According to DFT-r2SCAN, rorisite (CaClF) (space group P4/nmm) has a conduction-band effective mass of 0.64 mₑ.

At the rev-vdW-DF2 level, BiLiO2 (space group P4mm) shows a conduction-band effective mass of 0.65 mₑ.